HSE run on orthorhombic Na2SnCl4 (space group Cmmm), on the lattice of Na2SnBr4 finished: calculated band gap = 3.7 eV